Computed values

monoclinic ZrO2 (P21/c, #14), missing Zr atom (VZr), charge -3, spin 1/2, about C1 symmetry, nucleus: Zr with 7 O at 2.07 to 2.25 Å, 3.2 Å from the atom with the most spin / DD-PBE0 on HSE06 geometries (remark: this charge is never the stable one; the isotropic part lacks core polarization) / anisotropic component (A∥ − A_iso)/2 of the ⁹¹Zr hyperfine tensor -0.08 MHz